Computed values

We ran r2SCAN meta-GGA on beryllium/indium phosphide (110) and found that its interface energy is 1.65 J/m².
We ran r2SCAN+rVV10 on Pnma Nb2C(201) on Fm-3m TiC(100) and found that its work of separation is 3.91 J/m², its shortest distance across is 1.48 Å and its contact potential is -0.619 eV.
We ran r2SCAN+rVV10 on Fm-3m barium oxide (100) grown on C2/m arsenic telluride (001), lattice match 2 and found that its work of separation is 0.574 J/m², its shortest distance across is 1.78 Å and its interface dipole is -2.00 eV.
We ran HSE06 + SOC on the gallium antimonide/In₀.₆₈₇₅Al₀.₃₁₂₅As₀.₉₃₇₅Sb₀.₀₆₂₅ heterojunction on In₀.₈₇₅Al₀.₁₂₅As(001) and found that its electron barrier from the first layer into the second is -0.581 eV, its hole barrier from the first layer into the second is 0.686 eV, its theoretical first layer's gap is 0.655 eV and its theoretical second layer's gap is 0.760 eV.
We ran r2SCAN+rVV10 on I4/mmm indium(101) grown on I4/mmm tin(IV) fluoride (001) (remark: this method failed a lab check: work of separation) and found that its work of separation is 0.508 J/m².
When Pbcm lead(II) oxide (100) grown on P6₃/mmc barium nickelate (10-10) is calculated with r2SCAN+rVV10, the work of separation is 0.424 J/m², the shortest distance across is 2.86 Å and the interface dipole is 0.722 eV.
We ran r2SCAN+rVV10 on P4₂/nmc zirconia(001) grown on I4₁/a calcium tungstate (001) and found that its work of separation is 2.11 J/m², its shortest distance across is 2.27 Å and its interface dipole is 0.0497 eV.
We ran r2SCAN+rVV10 on Fm-3m iridium(111) grown on P-3m1 MgO₂H₂(0001) and found that its shortest distance across is 2.56 Å and its interface dipole is 1.22 eV.
When Pm-3m SrHg(110) grown on Fm-3m strontium fluoride (110), lattice match 2 is calculated with r2SCAN+rVV10 (remark: this method failed a lab check: work of separation), the work of separation is 0.860 J/m².
We ran r2SCAN+rVV10 with HSE06 band edges on Fm-3m potassium iodide (100) grown on Pnma dicalcium silicide (001) and found that its valence offset (film less substrate) is -4.10 eV and its conduction offset (film less substrate) is -0.0691 eV.
When P41212 SiO2(100) on Fd-3m Ge(110) is calculated with r2SCAN+rVV10 with HSE06 band edges, the valence offset (film less substrate) is -4.18 eV and the conduction offset (film less substrate) is 2.71 eV.
When an osmium(0001)/Zr-terminated zirconium tin carbide (0001) stack is calculated with r2SCAN+rVV10, the work of separation is 5.28 J/m², the work of adhesion (at most twice the metal's surface energy) is 5.28 J/m², the contact angle is 63.4 degrees and the spacing is 2.44 Å.
We ran r2SCAN+rVV10 on Y₅C₂Te₃ (P-6m2) and found that its shear modulus is 59 GPa and its Young's modulus is 145 GPa.
When Fm-3m barium oxide (100) grown on P4/nmm lanthanum fluorosulfide (001) is calculated with r2SCAN+rVV10 with HSE06 band edges, the valence offset (film less substrate) is 1.50 eV and the conduction offset (film less substrate) is 2.38 eV.
When zirconium beryllium boride (Zr₃BeB₅) (Amm2) is calculated with r2SCAN meta-GGA, the density is 5.79 g/cm³, the energy above competing phases is 14 meV/atom, the cohesive energy is 6.69 eV/atom and the states at Fermi level is 0.19 per eV per atom.
We ran DFT (PBEsol) on Lu₄Nb₅Mo₃Ga₆C₆ (Cm) and found that its density is 9.00 g/cm³, its energy above competing phases is 66 meV/atom and its states at Fermi level is 0.44 per eV per atom.